Simulation summary

Q: What does PBEsol ΔSCF on r²SCAN+rVV10 geometries give for a surface Mo atom (bonded to H and 10 Mo, and to 2 C of the adsorbate; 0.2 Å above the adsorbate-free surface's top heavy atom) beside intact adsorbed (benzene)(1,3-cyclohexadiene)ruthenium on bare Mo(110) (coverage 0.89 per nm²) (remark: its lab check passed, but had no case like this; partly dissociated, with a bond stretched by over 18%)?
A: The Mo 3d5/2 core-electron binding energy (CEBE) from E$_F$ on a scale anchored to one measured line is 228.06 eV and the ΔE$_B$(Mo 3d5/2) relative to the substrate line is 0.16 eV.